First-principles data

tetragonal rubidium hexabromotellurate(IV); r²SCAN+rVV10; highest phonon frequency: 225 cm-1; highest longitudinal phonon frequency at gamma: 224 cm-1; mean phonon frequency: 85 cm-1; Debye temperature of the mean phonon frequency: 164 K; widest phonon gap: 58 cm-1; zero point energy: 15.9 meV/atom
BaTm2Se4 (Pnma); r²SCAN+rVV10; highest phonon frequency: 221 cm-1; highest longitudinal phonon frequency at gamma: 221 cm-1; mean phonon frequency: 122 cm-1; Debye temperature of the mean phonon frequency: 233 K; widest phonon gap: 0 cm-1; zero point energy: 22.6 meV/atom
kesterite Ag2ZnGeS4 (I-4); r²SCAN; highest phonon frequency: 397 cm-1; highest longitudinal phonon frequency at gamma: 396 cm-1; mean phonon frequency: 190 cm-1; Debye temperature of the mean phonon frequency: 365 K; widest phonon gap: 45 cm-1; zero point energy: 35.4 meV/atom
Cs2MnV2O6Br2 (Cmm2); r²SCAN+U; highest phonon frequency: 1026 cm-1; highest longitudinal phonon frequency at gamma: 1018 cm-1; mean phonon frequency: 287 cm-1; Debye temperature of the mean phonon frequency: 550 K; widest phonon gap: 132 cm-1; zero point energy: 53.3 meV/atom
γ′-tetrairon mononitride; r²SCAN; highest phonon frequency: 708 cm-1; mean phonon frequency: 281 cm-1; Debye temperature of the mean phonon frequency: 539 K; widest phonon gap: 180 cm-1; zero point energy: 52.3 meV/atom; isochoric specific heat at 298 K: 0.438 J/(g K)
NbRhSn (F-43m); r²SCAN; highest phonon frequency: 263 cm-1; highest longitudinal phonon frequency at gamma: 263 cm-1; mean phonon frequency: 174 cm-1; Debye temperature of the mean phonon frequency: 333 K; widest phonon gap: 0 cm-1; zero point energy: 32.3 meV/atom
AlVMoO7 (Pnma); r²SCAN; highest phonon frequency: 1093 cm-1; highest longitudinal phonon frequency at gamma: 1093 cm-1; mean phonon frequency: 437 cm-1; Debye temperature of the mean phonon frequency: 838 K; widest phonon gap: 75 cm-1; zero point energy: 81.3 meV/atom
low-temperature LaIr2Si2; r²SCAN; highest phonon frequency: 404 cm-1; mean phonon frequency: 212 cm-1; Debye temperature of the mean phonon frequency: 406 K; widest phonon gap: 138 cm-1; zero point energy: 39.4 meV/atom; isochoric specific heat at 298 K: 0.194 J/(g K)